Computed values

- low-cristobalite SiO2(101) with 4.9 F per nm², ligand transfer F* + In(CH3)3 → CH3* + InF(CH3)2, which hands CH3 to a top Si atom (originally bonded to 3 O and 1 F), lateral cell area of 1.63 nm²: r²SCAN+rVV10 (remark: not checked against measurements) binding energy of the reactant on the surface before reaction (negative if bound) -0.49 eV, net reaction energy including product desorption, relative to the separated reactants 0.05 eV, energy of reaction from the isolated reactants to the adsorbed products, without desorption -0.74 eV, product desorption energy 0.79 eV
- Si(100)-(2×1):Cl with one Cl on each dimer atom, etch step (*Si)2(*SiCl)Si• + IF5(g) → (*Si)2(*SiCl)SiF + IF4(g) (the dangling bond taking F from IF5), lateral cell area of 1.18 nm²: HSE06-D3(BJ)//r²SCAN+rVV10 with a ωB97M-V cluster correction (remark: not checked against measurements) binding energy of the reactant on the surface before reaction (negative if bound) -0.27 eV, net reaction energy including product desorption, relative to the separated reactants -1.81 eV